Calculated properties

When Li3BiO4 (I-43m, #217) is calculated with DFT-HSE06, the volume is 10 Å³ per atom.

We ran DFT-HSE06 on a (100) surface slab of Cu8Al (about 8 Å thick ({110} on the underlying cubic axes), with Ni for the outermost Cu) and found that its work function is 4.4 eV.